{"compound": "Sn2PtTe6", "space_group": "P-3m1, trigonal", "method": "r2SCAN+rVV10", "density [g/cm3]": 7.442, "average nearest-neighbour interatomic distance [angstrom]": 2.871, "unit cell dimension a [angstrom]": 4.114, "c-axis length [angstrom]": 18.24, "average of the 3 shortest interatomic distances from the Te site [angstrom]": 2.875}
{"compound": "CdZn3SiO6", "space_group": "R3m, rhombohedral", "method": "r²SCAN", "density [g/cm3]": 5.776, "average nearest-neighbour interatomic distance [angstrom]": 1.933, "unit cell dimension a [angstrom]": 3.178, "c-axis length [angstrom]": 42.65, "average of the 7 shortest interatomic distances from the Si site [angstrom]": 1.980}
{"compound": "Mo2Ni4Al3Ga3", "space_group": "I4/mmm, tetragonal", "method": "r²SCAN", "density [g/cm3]": 7.700, "average nearest-neighbour interatomic distance [angstrom]": 2.525, "unit cell dimension a [angstrom]": 3.895, "c-axis length [angstrom]": 20.37, "average of the 12 shortest interatomic distances from the Mo site [angstrom]": 2.790}
{"compound": "La2RuCuZn4", "space_group": "Amm2, orthorhombic", "method": "r²SCAN", "density [g/cm3]": 7.535, "average nearest-neighbour interatomic distance [angstrom]": 2.575, "unit cell dimension a [angstrom]": 7.481, "unit cell dimension b [angstrom]": 4.180, "c-axis length [angstrom]": 9.923, "average of the 9 shortest interatomic distances from the Ru site [angstrom]": 2.751}